According to HSE06+D3(BJ), a neutral V_{Ga} center (site 6 of 8) in ordered GaTe0.125Se0.75S0.125 in P3m1 (48-atom cell) has a calculated widest gap in the density of states around E_F of 0.663 eV and a calculated HOMO-LUMO gap of 0.000 eV.
At the vdW-DF3-opt1 level, a neutral C interstitial in Y6Si2PTe3 in C2/m (36-atom cell) shows a DOS near E_F (about ±0.4 eV) of 0.270 states/eV per atom.
At the PET-MAD-S 1.6+D3(BJ) (machine-learned potential) level, a neutral V_{Zn} center (site 1 of 2) in CdSnZn2O4 in Pm (32-atom cell, from the pure elements) (remark: doubtful: a label or description may not fit the structure that was computed) shows a formation energy E_f of 4.2 eV.
At the optB88-vdW level, a neutral V_{O} center (site 1 of 4) in TiSi3O8 in C2 (24-atom cell, from the pure elements) (remark: doubtful: it includes the strain energy of another functional's geometry) shows a formation energy E_f of 4.9 eV.
At the r²SCAN+rVV10 level, Cu7Zn2Ga2 in Imm2 shows an average volume per atom of 13 Å³/atom.
At the DFT (PBEsol) level, a Hf_{Ti} center in Heusler TiPd2Al (1 in 8) shows a DOS near E_F (about ±0.4 eV) of 0.721 states/eV per atom.
According to DFT (r2SCAN), La10Sn4O3 in I4/mmm has a lattice parameter a of 5.008 Å and a lattice parameter c of 37.25 Å.
At the SCAN+rVV10 level, a neutral Te interstitial in Cd3Hg2ZnTe6 in Pm (24-atom cell, from the pure elements) (remark: doubtful: it includes the strain energy of another functional's geometry) shows a formation energy E_f of 1.0 eV.
According to DFT-LDA, a (010)-oriented CaLaCuTe3 surface in P21/m (6.4 Å film) has an electron affinity of 4.0 eV.
At the DFT (r2SCAN) level, Cu2SiSe3 in Cc shows a minimum interatomic distance of 2.260 Å.
According to DFT (PBEsol), Ta2Nb5Co6 in R-3m has an average volume per atom of 14 Å³/atom.
According to hybrid DFT (HSE06), a (100)-oriented Ba5Mg surface in C2/m (6.8 Å film) has an E_vac − E_F of 2.4 eV.